DFT results

interstitial H near the interface of amorphous Al2O3 on amorphous SiO2, 1.5 Å into the amorphous SiO2 from interface 2, bonded to 1 O at charge +1, bonded to 1 Al at charge -1 / HSE (remark: one site in one model; its depth differs with its charge; this method missed its lab check) / E_t − E_v (+1/-1), a-Al2O3: 3.77 eV / trap depth below the conduction band of amorphous Al2O3, +1/-1 transition: 1.66 eV / E_t − E_v (+1/-1), a-SiO2: 4.26 eV / trap depth below the conduction band of amorphous SiO2, +1/-1 transition: 3.21 eV